Simulation summary

Calculations on In₃Sb₃SeTe₄S₄ (Cm, #8) with MACE-MPA-0+D3(BJ) (machine-learned potential) yield a bulk modulus of 32 GPa.

With PBE+D3(BJ), we obtain for Cd₂Bi₂O₄BrCl (Pm, #6) a bulk modulus of 45 GPa.

Calculations on Ga₃AlIn₂N₆ (P31m, #157) with PET-MAD-S 1.6 (machine-learned potential) yield a bulk modulus of 173 GPa.

Calculations on SrZrO2 (R3m) with MACE-MPA-0 (machine-learned potential) yield a bulk modulus of 97 GPa.

With MACE-MPA-0 (machine-learned potential), we obtain for BaSrCuO₃ (C2/m, #12) a bulk modulus of 88 GPa.

Calculations on Al5GaN6 (P31m) with DFT (PBEsol) yield a bulk modulus of 199 GPa.

Calculations on Pb₃ZrHfSnO₉ (Cm, #8) with MACE-MPA-0 (machine-learned potential) yield a bulk modulus of 122 GPa.

With DFT (PBEsol), we obtain for Ca₆Ag₆SbAsP₄ (P6̄, #174) a bulk modulus of 72 GPa.

With DFT-LDA, we obtain for zinc-blende GeC (F-43m) a bulk modulus of 201 GPa.

Calculations on PbMnCl₂I₂ (P2/m, #10) with MACE-MPA-0+D3(BJ) (machine-learned potential) yield a bulk modulus of 18 GPa.

With revPBE, we obtain for Na2BrF (P4/mmm) a bulk modulus of 21 GPa.

With LDA+U, we obtain for Sr₂ZrTiO₆ (Fm3̄m, #225) a bulk modulus of 187 GPa.

Calculations on HfSnGe₂O₈ (P2/m, #10) with MACE-MPA-0 (machine-learned potential) yield a bulk modulus of 194 GPa.

Calculations on Ta₅NbFe₇ (R3m, #160) with SevenNet-l3i5 (machine-learned potential) yield a bulk modulus of 212 GPa.

With DFT (PBE), we obtain for tantalum arsenide (I4₁md, #109) a bulk modulus of 176 GPa.

With MACE-MPA-0 (machine-learned potential), we obtain for Ti₃CN₂ (Immm, #71) a bulk modulus of 285 GPa.

Calculations on Pd₄Sb₄TeSe₃ (R3, #146) with PET-MAD-S 1.6 (machine-learned potential) yield a bulk modulus of 79 GPa.

With PET-MAD-S 1.6 (machine-learned potential), we obtain for HfZr3TiN5 (Imm2) a bulk modulus of 217 GPa.

With DFT (PBEsol), we obtain for CrAu₃ (Pm3̄m, #221) a bulk modulus of 169 GPa.

Measurements on Fe0.8Ni0.2 (alloy, ε (hcp), P63/mmc) find a bulk modulus of 171.8 GPa (high-pressure phase, extrapolated to zero pressure, diamond-anvil XRD). With PET-OMat-S (machine-learned potential), we obtain for Fe4Ni (I4/m) a bulk modulus of 158 GPa.

With MACE-MPA-0 (machine-learned potential), we obtain for RuIrCo (P3m1, #156) a bulk modulus of 287 GPa.

With r²SCAN+D3(BJ)-ATM, we obtain for TiAgAl₂ (P4/mmm, #123) a bulk modulus of 121 GPa.

With PET-MAD-S 1.6+D3(BJ) (machine-learned potential), we obtain for Sc5In3N8 (Cmm2) a bulk modulus of 201 GPa.

With DFT-LDA, we obtain for InGaSeTe (R3m, #160) a bulk modulus of 28 GPa.